Computed values

SrGeS2 (P21/c) was studied in r²SCAN+rVV10, where its calculated bandgap energy equals 1.94 eV.